Simulation summary

Formula; System; Method; Remark; Result
cleavage of the In–N bond by HF in water for the InCl2(H2O)-NH2 cluster model of InN; 3 further explicit waters, etchant at 1 mol/L, a path on which the metal first binds the new group; ωB97M-V/SMD//B3LYP-D4; "this method missed its lab check; the change with temperature is unreliable; the metal has fewer neighbors than in many solids, so may react far more easily than its film; the metal may hold too few waters; ωB97M-V's barriers on metals are below measured ones"; "Gibbs energy barrier at 80 °C (largest rise from the reactants or any minimum reached first) 61.2 kJ/mol; log10 of the Eyring rate per bond in s⁻¹ (80 °C, 1 mol/L of etchant) 3.8"
the aqueous cleavage of the Si-O bond of Si(OH)3-OSiH3 (a cluster model of SiO2) by HF2⁻ with NH4⁺; 3 further explicit waters, etchant at 1 mol/L, its parts already together, associative path; ωB97M-V/SMD//B3LYP-D4; "this method missed its lab check; the change with temperature is unreliable"; "Gibbs energy barrier at 80 °C (largest rise from the reactants or any minimum reached first) 61.4 kJ/mol; log10 of the Eyring rate per bond in s⁻¹ (80 °C, 1 mol/L of preassociated etchant) 3.8"
aqueous-phase acidic hydrolysis of the silicon–nitrogen bond by H3O⁺ in silicon nitride modeled as the Si(NH2)(OH)2-N(SiH3)2 cluster; 3 further explicit waters, etchant at 1 mol/L, associative path; ωB97M-V/SMD//B3LYP-D4; "this method missed its lab check; the change with temperature is unreliable; ωB97M-V's Si-N barriers are far below those from measured etch rates"; "Gibbs energy barrier at 80 °C (largest rise from the reactants or any minimum reached first) 43.5 kJ/mol; log10 of the Eyring rate per bond in s⁻¹ (80 °C, 1 mol/L of etchant) 6.4; Gibbs energy barrier at 160 °C (largest rise from the reactants or any minimum reached first) 62.6 kJ/mol; log10 of the Eyring rate per bond in s⁻¹ (160 °C, 1 mol/L of etchant) 5.4"
HF-assisted hydrolysis of the Si–Si bond in the silicon cluster model Si(SiH3)(OH)2-SiH3 in aqueous solution; 3 further explicit waters, etchant at 1 mol/L, direct path with no adduct; ωB97M-V/SMD//B3LYP-D4; "this method missed its lab check; the change with temperature is unreliable"; "Gibbs energy barrier at 80 °C (largest rise from the reactants or any minimum reached first) 110.7 kJ/mol; log10 of the Eyring rate per bond in s⁻¹ (80 °C, 1 mol/L of etchant) -3.5"